Simulation summary

Th5Ge4As (Immm) / r²SCAN / magnetization M 0.00 μB per atom
PtBe2 (Fddd) / r²SCAN / magnetization M 0.00 μB per atom
TmPt7Sb2 (I4/mmm) / r²SCAN (remark: 4f moments left out) / magnetization M 0.00 μB per atom
ScPd3Sn (Cmcm) / r²SCAN / magnetization M 0.00 μB per atom
hexagonal lithium zinc antimonide / r²SCAN / magnetization M 0.00 μB per atom
zircon-type yttrium chromate(V) / r²SCAN / magnetization M 0.17 μB per atom
ordered TiSn0.25Si0.75 (P21/m) / r²SCAN / magnetization M 0.00 μB per atom
Cu2Al3 (P-3m1) / r²SCAN / magnetization M 0.00 μB per atom
BaAgSF (P4/nmm) / r²SCAN+rVV10 / magnetization M 0.00 μB per atom
KCu2VS4 (Ama2) / r²SCAN+rVV10 / magnetization M 0.00 μB per atom
wurtzite-derived Mg2SbN3 / r²SCAN / magnetization M 0.00 μB per atom
KAg3S2 (Fd-3m) / r²SCAN+rVV10 / magnetization M 0.00 μB per atom